Task: estimate the detailed balance with unit sticking on r²SCAN+rVV10//rev-vdW-DF2 result for AlCl adsorbed on Mo(111) (remark: the same calculation in rev-vdW-DF2 missed its lab check on binding energies; some starts fell apart, so it may be short-lived).
Answer: log10 k_des (s⁻¹) at 200 °C -27.2, log10 k_des (s⁻¹) at 300 °C -19.7 and log10 k_des (s⁻¹) at 400 °C -14.4